DFT results

| Crystal | Symmetry | Method | Result |
|---|---|---|---|
| CaZrV2O8 | I-4m2 | r²SCAN | density 3.97 g/cm3; decomposition energy (negative if stable) -11 meV/atom; E_coh per atom 6.37 eV atom⁻¹ |
| KPd5Sb3 | Cmcm | r²SCAN | density 8.06 g/cm3; decomposition energy (negative if stable) -15 meV/atom; E_coh per atom 3.73 eV atom⁻¹; total density of states (TDOS) at EF 0.38 per eV per atom |
| ZrAg2 | I4/mmm, no. 139 | r²SCAN | density 8.99 g/cm3; E_coh per atom 3.86 eV atom⁻¹; total density of states (TDOS) at EF 0.287 per eV per atom |
| HfSe5 | Cmcm, no. 63 | r2SCAN+rVV10 | density 6.10 g/cm3; decomposition energy (negative if stable) 29 meV/atom; E_coh per atom 4.12 eV atom⁻¹; total density of states (TDOS) at EF 0.00 per eV per atom |